First-principles data

We ran r2SCAN+U on tetragonal CoLi2O4Tl [I-42m, no. 121] and found that its energy above hull (E_hull) is 103 meV per atom, its density is 6.03 g cm⁻³ and its formation energy per atom including spin-orbit coupling is -1.415 eV atom⁻¹.

When orthorhombic Ag4In4La3 [Immm, no. 71] is calculated with r²SCAN, the d_NN(Ag–In) is 2.81 Å, the d_NN(La–Ag) is 3.32 Å and the d_NN(La–In) is 3.34 Å.

We ran r²SCAN on tetragonal In3Ti4Zr [P4/mmm, no. 123] and found that its interband imaginary permittivity ε″ at 0.5 eV is 61, its interband imaginary permittivity ε″ at 0.75 eV is 65, its interband imaginary permittivity ε″ at 1 eV is 39, its interband imaginary permittivity ε″ at 1.25 eV is 37, its interband imaginary permittivity ε″ at 1.5 eV is 24 and its interband imaginary permittivity ε″ at 2 eV is 20.

When C10H6O2N2F6 [P-1] is calculated with r2SCAN+SOC, the valence-band spin-splitting energy is 0.00 meV, the linear-in-k valence-band spin-splitting parameter is 0.00 eV Å, the spin-orbit-induced spin splitting in the conduction band is 0.00 meV and the conduction-band spin-splitting coefficient α is 0.00 eV Å.

We ran r²SCAN on Mn4Co3 [R-3] (remark: metallic, and in good metals electrons carry most of the heat) and found that its B/G is 1.63, its longitudinal elastic wave velocity (v_l) is 6.24 km s⁻¹, its shear wave velocity is 3.62 km s⁻¹, its average sound velocity is 4.02 km s⁻¹, its Debye temp. is 525 K and its minimum lattice contribution to the thermal conductivity is 1.4 W/m·K.

When orthorhombic Sn3Ti13 [Amm2, no. 38] is calculated with r²SCAN, the titanium 3d occupation number per atom is 2.9, the E_F-referenced center of mass of the occupied Ti 3d partial DOS is -1.24 eV, the tin 5s occupation number per atom is 1.4, the E_F-referenced center of mass of the occupied Sn 5s partial DOS is -8.27 eV, the tin 5p occupation number per atom is 3.3 and the E_F-referenced center of mass of the occupied Sn 5p partial DOS is -3.13 eV.

We ran r²SCAN on monoclinic IrMgO6Pr2 [P2_1/c, no. 14] and found that its bulk modulus B is 168 GPa.

When orthorhombic AuCaSi3Y [Fmmm, no. 69] is calculated with r²SCAN, the d_NN(Si–Si) is 2.32 Å, the d_NN(Au–Si) is 2.39 Å, the d_NN(Ca–Si) is 3.14 Å and the d_NN(Y–Si) is 3.17 Å.

We ran r²SCAN on orthorhombic Ga3RhSr4 [Pmm2, no. 25] and found that its average net Bader charge per Sr atom is 1.27 e, its average net Bader charge per Rh atom is -1.68 e and its average net Bader charge per Ga atom is -1.13 e.

We ran r²SCAN on monoclinic CuPd6Zn3 [P2_1/m, no. 11] and found that its d_NN(Pd–Zn) is 2.50 Å, its d_NN(Pd–Cu) is 2.58 Å and its d_NN(Pd–Pd) is 2.68 Å.

We ran r²SCAN on orthorhombic Ga5Sc3 [Cmcm, no. 63] and found that its average net Bader charge per Sc atom is 1.46 e and its average net Bader charge per Ga atom is -0.88 e.

We ran r²SCAN on monoclinic Lu2O7Ti2 [C2/m, no. 12] and found that its elastic modulus c44 is 46.7 GPa, its elastic modulus c55 is 57.8 GPa, its elastic modulus c66 is 47.0 GPa, its elastic modulus c15 is -3.8 GPa, its elastic modulus c25 is 29.4 GPa and its elastic modulus c35 is -0.2 GPa.

We ran r2SCAN+U on monoclinic CoIrO8Rh2 [P2/m, no. 10] and found that its reflectivity at 450 nm is 31 %, its reflectivity at 550 nm is 30 %, its reflectivity at 633 nm is 23 % and its reflectivity at 650 nm is 22 %.

When tetragonal H4K2Pd [I4/mmm, no. 139] is calculated with r²SCAN, the d_NN(Pd–H) is 1.65 Å and the d_NN(K–H) is 2.84 Å.

We ran r2SCAN+rVV10 on triclinic C19H25NO8 [P1, no. 1] and found that its theoretical smallest direct gap is 3.43 eV.

When tetragonal MnV2 [I4/mmm, no. 139] is calculated with r²SCAN, the magnetic moment is 0.0 μB/atom.

When orthorhombic Ni2Tb2Zn [Immm, no. 71] is calculated with r²SCAN (remark: 4f levels left out), the theoretical band gap E_g is 0.0 eV.

When cubic Ag3O12Ti4Y [Im-3, no. 204] is calculated with r²SCAN, the spontaneous magnetization is 0.11 T and the spin polarisation at the Fermi level is -100 %.

We ran r2SCAN+rVV10 on triclinic C16H12CoN8 [P-1, no. 2] and found that its B/G is 3.01, its longitudinal elastic wave velocity (v_l) is 4.25 km s⁻¹, its shear wave velocity is 2.04 km s⁻¹, its average sound velocity is 2.30 km s⁻¹, its Debye temp. is 312 K and its minimum lattice contribution to the thermal conductivity is 0.97 W/m·K.

When Ti3Ru2Pt [P4/mmm] is calculated with r²SCAN, the unscreened Drude plasma energy is 4.06 eV, the lowest principal unscreened plasma frequency is 2.96 eV, the energy of the lowest plasmon mode is 11.20 eV, the opaque-surface solar absorptance α_sol is 44 %, the VLT (10 nm film) is 18 % and the bandwidth of hyperbolic dispersion is 0.00 eV.

We ran r2SCAN+rVV10 on orthorhombic Br2Mo2S [Cmcm, no. 63] and found that its cell volume per atom is 23 Å^3/atom.

When orthorhombic Mo2Nb3W [Imma, no. 74] is calculated with r²SCAN, the L* (CIELAB colour) is 79, the CIE a* is 2, the CIELAB b* is -2 and the chroma (C*_ab) is 3.

We ran r²SCAN on monoclinic Nd3O16P4Tb [Cm, no. 8] and found that its cell volume per atom is 13 Å^3/atom.

When tetragonal CrRhTi2 [P4/mmm, no. 123] is calculated with r²SCAN, the plasma frequency ω_p is 4.20 eV, the rms Fermi velocity ⟨v_F²⟩^(1/2) is 4.20 ×10⁵ m/s, the interconnect figure of merit ρλ is 12.7 ×10⁻¹⁶ Ω m², the smallest principal plasma frequency is 4.10 eV, the maximum plasma energy ħω_p is 4.39 eV and the product of resistivity and electron mean free path along the most favourable axis is 10.8 ×10⁻¹⁶ Ω m².